DFT results

unsupported (110) slab of rutile TiO$_2$ (space group P42/mnm) containing 6 cation layers, (2×1) slab cell, clean, 2 Sm-for-Ti substitution and 1 V_O per 38 Å² surface unit cell, dopants in the surface cation plane by r²SCAN on r²SCAN+rVV10 geometries (remark: not checked against measurements; includes a lasting rearrangement of the host) => solution energy (taking up bixbyite Sm2O3 and giving off rutile TiO2) 0.337 eV per Sm, change in vacuum-level discontinuity on dopant incorporation (surface near the dopants minus remote surface) -0.39 eV
vacuum-separated ZrO$_2$ (100) slab containing 6 cation planes and constructed from the non-centrosymmetric orthorhombic structure (space group Pca2_1), polar axis: c, supercell: 1×2 (51 Å²), surfaces: bare, defects per supercell: 2 Sm_Zr + 1 V_O, dopant position: outermost cation layer by r²SCAN on r²SCAN+rVV10 geometries (remark: not checked against measurements; the doped film is only metastable) => samarium dissolution energy (bixbyite Sm$_2$O$_3$ in, monoclinic ZrO$_2$ out) 0.115 eV per Sm, change in vacuum-level discontinuity on dopant incorporation (surface near the dopants minus remote surface) -1.41 eV